cubic Ba₂NiOsO₆ (Fm3̄m), substitutional Rb on the Ba site, 1/8 substitution
functional: vdW-DF-cx
remark: doubtful: it includes the strain energy of another functional's geometry
substitution energy E_sub: 3.38 eV

tetragonal Ni₃Fe (P4/nmm), (100) surface, 6.1 Å thick film
functional: PET-OMat-S (machine-learned potential)
E_surf: 2.44 J m⁻²

monoclinic RbNaCdO₂ (C2/c), (001) surface, 7.2 Å thick film
functional: BEEF-vdW
VBM depth below vacuum: 3.89 eV

IrPtTe6 (R-3)
functional: HSE06
remark: doubtful: it includes the strain energy of another functional's geometry
E_f: -0.26 eV atom⁻¹

tetragonal Ta₃Al₂ (P4/mbm), (100) surface, 6.9 Å thick film
functional: MACE-MPA-0 (machine-learned potential)
E_surf: 2.35 J m⁻²

orthorhombic WCrO₄ (Cmmm), substitutional Sb on the W site, 1/4 substitution
functional: PBEsol
remark: not the ground state
substitution energy E_sub: 2.31 eV

monoclinic Lu₂Zr₂O₇ (C2/m), (110) surface, 10.9 Å thick film
functional: HISS
theoretical bandgap energy: 5.75 eV

LaAgPb, (11-20) film, about 7 Å thick
functional: TM
work function: 3.78 eV

triclinic Ta₂NbB₄ (P1)
functional: HSE03+SOC
theoretical bandgap energy: 0.00 eV

orthorhombic BaSrTi₂O₆ (Imm2)
functional: PBEsol
density: 5.644 g/cm3
average nearest-neighbor distance: 2.069 Å
a-axis lattice constant: 5.581 Å
length of lattice vector b: 7.854 Å
c-axis lattice parameter: 5.593 Å
mean nearest-neighbour (NN) distance of barium for a coordination number of 12: 2.789 Å

Cd4ZnSe2Te3 (R3m), (11-20) surface, 8.8 Å film
functional: HSE12
VBM depth below vacuum: 6.15 eV

SiS2 (P21/c), In substituting for Si, 1 in 12
functional: r²SCAN+D4
remark: doubtful: it includes the strain energy of another functional's geometry
substitution energy E_sub: 2.01 eV